r2SCAN+D3(BJ) gives Hf2VSe6 (R-3) a total magnetic moment per atom of 0.13 μB per atom.

HSE predicts that CsNa2TaSe2S2 (Fmm2) has a calculated energy band gap of 3.11 eV.